DFT results

crystal  symmetry  system  functional  remark  result
Pb₃Hg₃S₂Se₄  P4mm, #99  -  SCAN  doubtful: it includes the strain energy of another functional's geometry  formation enthalpy -0.3 eV per atom
Hf₄VC₅  R-3m, #166  -  SevenNet-l3i5 (machine-learned potential)  -  C44 180.8 GPa; Poisson's ratio (Hill) 0.224; longitudinal sound velocity v_l (polycrystalline) 6.370 km/s; transverse wave speed c_T in a polycrystalline solid 3.799 km/s; θ_D from the mean sound velocity 549.2 K
ZrWSi  Ima2, #46  -  PET-OMAD-S (machine-learned potential)  -  formation enthalpy -0.5 eV per atom
NbMo2ReS8  P-6m2  -1% biaxial strain in the (0001) plane  r²SCAN  -  density of electronic states g(E) within roughly 0.4 eV on either side of the Fermi level 0.330 states/eV per atom; spin polarization near the Fermi level 30.47 %; largest local magnetic moment (spin contribution) 0.709 μB